When a neutral Se vacancy (VSe) (site 4 of 5) in SSe5Sn2Ta (P3m1) (36-atom cell, from the pure elements) is calculated with rVV10, the energy of formation is 1.01 eV.